DFT results

linear response in r2SCAN run on Ho3O2Se (P-3m1), spin-orbit: if heavy finished: electron-phonon interaction constant λ = 0.83
linear response in r2SCAN run on intermetallic LaRhGa4 (Cmcm) finished: electron-phonon interaction constant λ = 0.43
linear response in r2SCAN run on B2 NiSi finished: electron-phonon interaction constant λ = 0.48
linear response in r2SCAN run on ScZrN2 (scandium zirconium nitride) (R-3m) finished: electron-phonon interaction constant λ = 0.54
linear response in r2SCAN run on FeB-type TiSi (Pnma) finished: electron-phonon interaction constant λ = 0.12
linear response in r2SCAN run on LaRh3P (lanthanum rhodium phosphide) (I4mm) finished: electron-phonon interaction constant λ = 0.38
linear response in PBEsol run on Sc3TaN4 (Cmmm) finished: electron-phonon interaction constant λ = 0.47
linear response in r2SCAN run on PdAs2 (Pa-3) finished: electron-phonon interaction constant λ = 0.10
linear response in r2SCAN run on intermetallic SrCaZn3 (Cmcm), spin-orbit: if heavy finished: electron-phonon interaction constant λ = 0.59
linear response in r2SCAN run on Sc3Mg2Zr (P4/mmm) finished: electron-phonon interaction constant λ = 0.42
linear response in r2SCAN run on intermetallic Er3RhZn2 (P-3m1) finished: electron-phonon interaction constant λ = 0.43
linear response in r2SCAN run on Sc6AsSe5 (C2/m) finished: electron-phonon interaction constant λ = 0.41
linear response in r2SCAN run on La2ZnO2 (I4/mmm) finished: electron-phonon interaction constant λ = 0.74
linear response in r2SCAN run on Sc4TiN5 (I4/m), spin-orbit: if heavy finished: electron-phonon interaction constant λ = 0.34
linear response in r2SCAN run on La4Zn2O (lanthanum zinc oxide) (I4/mmm) finished: electron-phonon interaction constant λ = 0.256
linear response in r2SCAN run on Al8BC5 (R-3m) finished: electron-phonon interaction constant λ = 0.31
linear response in r2SCAN run on CaNi5Si2 (calcium nickel silicide) (I4/mmm), spin-orbit: if heavy finished: electron-phonon interaction constant λ = 0.15
linear response in r2SCAN run on Ni3RuSi2 (nickel ruthenium silicide) (P21/m), spin-orbit: if heavy finished: electron-phonon interaction constant λ = 0.33
linear response in r2SCAN run on C54 TiGe2 (Fddd) finished: electron-phonon interaction constant λ = 0.30
linear response in r2SCAN run on Nb4BeC2 (niobium beryllium carbide) (Cmcm) finished: electron-phonon interaction constant λ = 0.35
linear response in r2SCAN run on intermetallic HfCu4Cd (F-43m) finished: electron-phonon interaction constant λ = 0.07
linear response in r2SCAN run on Y2Ni (Pnma), spin-orbit: if heavy finished: electron-phonon interaction constant λ = 0.611
linear response in r2SCAN run on Hf3ZrN2 (hafnium zirconium nitride) (C2/m) finished: electron-phonon interaction constant λ = 0.59
linear response in r2SCAN run on Sc5Mo2C7 (Cmmm) finished: electron-phonon interaction constant λ = 0.21